monoclinic hafnium oxide (P2$_1$/c), complex of a Ca atom occupying a Hf lattice site and a S atom occupying an O lattice site, charge +1, spin 1/2, on the O site with 3 Hf at a mean 2.08 Å, about C1 symmetry, nucleus: O with 3 Hf at 2.04 to 2.13 Å, 2.62 Å from the atom with the most spin by r2SCAN on HSE06 geometries (remark: this charge is never the stable one) → ¹⁷O quadrupolar coupling constant C$_Q$ 0.75 MHz, Voronoi spin population of the atom 0.039 electrons
AlN(10$\bar{1}$0) with one NH$_2$ adsorbed at each top-layer Al site and one H at each top-layer N site, surface N atom (bonded to 2 H and Al, and to Al of the adsorbate; donating 2 H bonds to N; level with the adsorbate-free surface's top heavy atom; one of 2 alike) beside the adsorbed product of the step N-AlMe(OiPr)* + N2H4 → N-Al(OiPr)(NHNH2)* + CH4 (earlier: AlMe2(OiPr) monomer binds at N-H and loses Me as CH4), surface coverage 1.08 nm⁻² by r2SCAN+rVV10 (remark: the product may have lower forms) → internuclear distance of the nitrogen-hydrogen bond 1.02 Å, internuclear distance of the nitrogen-aluminum bond 1.88 Å, N(surface)-Al(adsorbate) bond distance 2.07 Å, H-to-acceptor separation in the shortest hydrogen bond donated to nitrogen 2.11 Å
a-In$_2$O$_3$, O atom (neighbours In at 2.11 Å (which has 5 O), In at 2.19 Å (6 O), In at 2.31 Å (6 O), In at 2.34 Å (6 O), In at 2.62 Å (6 O); 2.44 Å from the defect) at an O vacancy (charge +2; the missing O was bonded to 3 In; nearest metals In at 2.2 Å, In at 2.3 Å, In at 2.4 Å, In at 3.1 Å and In at 3.2 Å) by LAK on r2SCAN geometries (remark: such values missed their lab check; a learned potential made the glass; the sign means little, as η is near 1) → C_Q(¹⁷O) 2.11 MHz, EFG asymmetry parameter η 0.84
single Mo adatom on Al(111) with 0.25 ML Si substituted into the top layer by transition-state theory on PBEsol with r2SCAN+rVV10's prefactor (remark: not checked against measurements; the adatom is metastable, as it's lower once it enters or rearranges the surface; the added element's arrangement is assumed) → per-path rate constant for hopping in the lowest-barrier direction at 25 °C 3.5e-09 s⁻¹, per-path rate constant for hopping in the lowest-barrier direction at 100 °C 7.2e-05 s⁻¹, per-path rate constant for hopping in the lowest-barrier direction at 250 °C 5.9 s⁻¹, per-path rate constant for hopping in the lowest-barrier direction at 400 °C 3100 s⁻¹
germanium (Ge), complex of a substitutional C atom and an interstitial O atom, at the measured lattice, charge 0, Cs symmetry, local vibrational mode: the 3rd highest of 5 by r²SCAN → mode kinetic energy fraction on the defect C 0.92, fractional contribution to the mode kinetic energy from a Ge neighbour 1.76 Å away from the O of the defect 0.04, angle between ⟨100⟩ and the displacement of the defect C atom 8 degrees
gaseous La(OH)(OEt)2⁻, doublet, anion of: diethoxo(hydroxo)lanthanum by ωB97X-D3(BJ) → zero-point energy E$_{ZP}$ 4.071 eV
C vacancy with 2 N in place of 2 Si beside it near the interface of SiO2 on the polar faces of 4H-SiC, 3.8 Å deep in 4H-SiC, interface 1, Si-face (0001) 4H-SiC/SiO$_2$ by HSE (remark: one site in one model) → total spin magnetic moment (q = 0) 0.00 μ_B
HZO (HfZrO$_4$) (Pc), complex of a Sr atom occupying a Hf lattice site and a Ti atom occupying a Hf lattice site, polar orthorhombic phase, Hf and Zr in alternate (001) planes, charge -1, spin 1/2, about C1 symmetry, nucleus: Ti with 6 O at 1.77 to 2.22 Å, part of the defect, 3.87 Å from the atom with the most spin by HSE (remark: transition-metal guests' couplings missed their lab check; this charge is never the stable one) → ⁴⁷Ti isotropic hyperfine coupling constant 0.01 MHz, ⁴⁷Ti anisotropic hyperfine coupling b (A∥ = a + 2b) -0.05 MHz
m-zirconia, complex of a Ge atom occupying a Zr lattice site and interstitial O, q = +1, S = 1/2, approximately C1 symmetry by r2SCAN on HSE06 geometries → total spin population on the Ge atoms -0.01 electrons, total spin population on the O atoms 1.01 electrons, total spin population on the Zr atoms -0.01 electrons
gallium nitride (GaN), complex of a Li atom occupying a Ga lattice site and an interstitial F atom, spin state with total moment 1 μB for defect charge -2 and 0 μB for defect charge -3 by DD-r2SCAN (remark: the pair isn't bound at some charges) → generalized coordinate change ΔQ, charge states -2/-3 2.61 amu^½ Å, largest atom displacement on changing charge state, -2/-3 0.36 Å
C (Fd-3m), B on C's site next to interstitial H, net spin 0 μB at charge 0 and 1 μB at charge -1 by r²SCAN (remark: the pair isn't bound at some charges; such energies were too low in their lab check) → optical ionization energy (vertical) for electron detrapping from charge -1 2.28 eV, vertical emission energy for radiative capture of a hole by the defect in charge state -1 2.08 eV
In adatom on a freestanding 1T-phase HfSe$_2$ monolayer by rev-vdW-DF2 → favoured charge state q for E$_F$ in the middle of the gap 1 e
the reaction AlH(CH3)2* → AlH(CH3)* + CH3* on Al-terminated γ-TiAl(110) precovered with 17.5 F per nm², 1.37 nm² cell by r2SCAN+rVV10//rev-vdW-DF2 (remark: this method puts whole depositions too far uphill; the surface itself rearranges; an adsorbed state may be short-lived; it may split as it lands; the layer rearranges into a lower form than its reference; the layer has a lower arrangement that the search missed; the search may have missed a lower arrangement of the layer; may include a further rebuilding of the surface; the slab's lower magnetic state isn't used) → energy of reaction with all species adsorbed separately -0.57 eV
pristine α-Al$_2$O$_3$(0001), N atom (bonded to H, C and Si, and to Al of the surface; one of 2 alike) of intact adsorbed SiH2(NHtBu)2, surface coverage 0.73 nm⁻² by r2SCAN ΔSCF on r2SCAN+rVV10 geometries (remark: not checked against measurements; partly dissociated, with a bond stretched by over 18%; a bond of the surface opens) → core-level N 1s binding-energy shift (relative to N bonded to H, C and Si in gaseous SiH2(NHtBu)2) -0.13 eV
ZrSiO4 (I41/amd), interstitial H next to interstitial H, charge +1, spin 1/2, about C1 symmetry, nucleus: O with 1 H at 0.99 Å, 1 Si at 1.69 Å and 2 Zr at 2.30 to 2.59 Å, 2.3 Å from the atom with the most spin by r2SCAN on HSE06 geometries (remark: this charge is never the stable one) → ¹⁷O quadrupolar coupling constant C$_Q$ -5.77 MHz, Voronoi spin population of the atom 0.031 electrons
3C-SiC (F-43m) with V on 6.25% of the Si sites (3.0×10²¹ cm⁻³), periodic array of neutral dopants, at the undoped r2SCAN lattice, site symmetry -42m, no spin-orbit coupling by TASK on r2SCAN geometries (remark: not checked against measurements; another form is close in energy, and other methods may prefer it) → rms electron–defect scattering matrix element of the dopant multiplied by supercell volume Ω, for q = 1.44 Å⁻¹ at 0.00 eV from the conduction band edge 4 eV Å³